Simulation summary

PBE0-D3(BJ)/SMD//B3LYP-D4 run on the aqueous cleavage of the Si-C bond of Si(OH)3-CH2F (a cluster model of a low-k film, as made or after a plasma) by HF, 3 further explicit waters, etchant at 1 mol/L, an alternative to the lowest path found, associative path (remark: this method missed its lab check) finished: Gibbs energy barrier at 25 °C (largest rise from the reactants or any minimum reached first) = 153.5 kJ/mol
DLPNO-CCSD(T)/CBS//B3LYP-D4 plus ωB97M-V/SMD solvation run on the aqueous cleavage of the Si-O bond of Si(OH)2F-OSiH3 (a cluster model of SiO2) by OH⁻, 4 further explicit waters, etchant at 1 mol/L, associative path (remark: this method missed its lab check) finished: Gibbs energy barrier at 25 °C (largest rise from the reactants or any minimum reached first) = 65.8 kJ/mol, log10 of the Eyring rate per bond in s⁻¹ (25 °C, 1 mol/L of etchant) = 1.3